Ga3P2As (Cm, #8), neutral missing Ga atom (site 4 of 6), simulation box of 36 atoms; SCAN; net spin magnetisation per cell: 1 Bohr magnetons; largest single-site spin moment (m_max): 0.178 Bohr magnetons
KCd4P3 (R-3m), neutral P vacancy (4-fold site), under -3% of biaxial strain in the (0001) plane, 32-atom cell; PBEsol (remark: doubtful); net spin magnetisation per cell: 0.265 Bohr magnetons; largest single-site spin moment (m_max): 0.013 Bohr magnetons